r2SCAN meta-GGA run on trigonal AlHfMn₈Zr₂ (P3m1) finished: plasma frequency = 1.03 eV, root-mean-square Fermi velocity = 1.00 ×10⁵ m/s, ρλ = 53.6 ×10⁻¹⁶ Ω m², minimum plasma frequency = 0.90 eV, highest plasma frequency ωp in any direction = 1.25 eV, resistivity × MFP along the best axis = 40.4 ×10⁻¹⁶ Ω m²